Calculated properties

SnTe (tin(II) telluride) (No. 62)
functional: rev-vdW-DF2
calculated band gap: 0.0 eV
experimental value: SnTe (rock salt): band gap 0.18 eV (300 K, direct)

intermetallic FeNi6(10-11) surface (No. 148), thickness t = 12.3 Å
functional: GAM
net magnetic moment: 1.0 μB/atom

WIr3 (Pm-3m), (111) surface, 6.7 Å film
functional: HSE06
calculated band gap: 0.0 eV

Fe8Sn (I4/mmm)
functional: PET-OMat-S (machine-learned potential)
elastic constant C44: 114.9 GPa
Poisson's ratio (Hill average): 0.287
longitudinal speed of sound in a polycrystal: 5.122 km/s
transverse speed of sound in a polycrystal: 2.802 km/s
elastic Debye temperature: 405.6 K

intermetallic Ca2Pd2Ga(010) surface (No. 15), thickness t = 5.6 Å
functional: HSE06
density of states within about 0.2 eV of the Fermi level: 0.447 states/eV per atom

Ge4Si11C (Cm)
functional: r²SCAN
density of states within about 0.4 eV of the Fermi level: 0.041 states/eV per atom

BeZn7Te8 (beryllium zinc telluride) (No. 38), Ga incorporated on the Zn sublattice (site 2 of 4), 1 of 14 replaced
functional: TM
remark: doubtful: it includes the strain energy of another functional's geometry
substitution energy: 1.0 eV

La2Pd3CuAl4 (P-4m2), Li substituting for Cu, 1 in 4
functional: PBEsol
density of states within about 0.4 eV of the Fermi level: 0.709 states/eV per atom

Pb3Sn2Se4Te (R3m), (11-20) surface, 4.3 Å film
functional: r2SCAN+rVV10
ionization energy: 4.9 eV

intermetallic ZrNiCu4 (No. 216)
functional: PET-OMat-S (machine-learned potential)
bulk modulus: 140 GPa

Pb2HfSnO6 (R3), Ga substituting for Pb (site 1 of 2), 1 in 6
functional: HSE06
remark: doubtful: it includes the strain energy of another functional's geometry
substitution energy: 0.9 eV

ScSe2 (scandium selenide) (No. 12), (001) face, thickness t = 5.2 Å
functional: HISS
calculated band gap: 2.5 eV

Cd6S5Se (R3)
functional: r2SCAN+D3(BJ)-ATM
calculated widest gap near the Fermi level: 1.550 eV
calculated gap between filled and empty levels: 1.550 eV

GaNbO4 (Pnc2)
functional: SevenNet-l3i5 (machine-learned potential)
remark: without LO-TO splitting
highest zone-center phonon frequency: 806 cm-1

intermetallic Hf5AlSn2 (No. 15), Sc incorporated on the Hf sublattice (15-fold site), 1 of 20 replaced
functional: r²SCAN
density of states within about 0.4 eV of the Fermi level: 0.773 states/eV per atom

Bi3Br2NaO4(110) surface (No. 38), thickness t = 5.9 Å
functional: HSE06
calculated smallest direct gap: 3.203 eV

Ga2MgN4Si(100) surface (No. 121), thickness t = 6.8 Å
functional: N12
remark: doubtful
work function: 5.6 eV

intermetallic V3Al(110) surface (No. 225), thickness t = 8.5 Å
functional: r²SCAN
density of states within about 0.2 eV of the Fermi level: 0.877 states/eV per atom

S4SeTeZn6 (No. 8), neutral vacant S site (site 2 of 4), 36 atoms per supercell, pure elements as reference
functional: PBEsol
formation energy: 3.9 eV

As2Ga3In2Sb3(100) surface (No. 44), thickness t = 4.3 Å
functional: PBEsol
ionization energy: 4.7 eV

AgCrTiS4 (I212121), Sb substituting for Ti, 1 in 4
functional: r²SCAN
largest spin moment on one atom: 2.841 μB

YWN3 (yttrium tungsten nitride) (No. 26), (010) face, thickness t = 17.7 Å
functional: r2SCAN+SOC
remark: doubtful: it includes the strain energy of another functional's geometry
surface energy: 1.1 J/m2

Ga2S11SeY6 (No. 8)
functional: r²SCAN
volume: 23 Å³/atom

NiTaO4 (nickel tantalum oxide) (No. 109), (100) face, thickness t = 9.8 Å
functional: PBEsol
remark: doubtful: two programs disagree under PBEsol
largest spin moment on one atom: 1.279 μB

BeZnS2 (beryllium zinc sulfide) (No. 122), (110) face, thickness t = 3.6 Å
functional: PBEsol
electron affinity: 2.8 eV

Cs2InCrI6 (Fm-3m), (110) surface, 16.6 Å film
functional: r²SCAN
remark: not the ground state
largest spin moment on one atom: 3.312 μB

intermetallic Sc3Co2Pd(110) surface (No. 123), thickness t = 6.7 Å
functional: HSE06
calculated band gap: 0.0 eV

TaRuSi (tantalum ruthenium silicide) (No. 11), neutral vacant Ta site (next to 7 Ru and 5 Si), 36 atoms per supercell, pure elements as reference
functional: PBEsol
formation energy: 3.3 eV

As3Cd2Ge2P (No. 5)
functional: PBEsol
bulk modulus: 64 GPa

intermetallic Ir3InAl2(110) surface (No. 123), thickness t = 6.3 Å
functional: MS1
work function: 4.9 eV

Y2ScAu2 (P4/mbm), (101) surface, 11.8 Å film
functional: PET-OMAD-S (machine-learned potential)
surface energy: 1.2 J/m2

B4 magnesium sulphide(11-20) surface, thickness t = 14.1 Å
functional: r²SCAN
electron affinity: 2.6 eV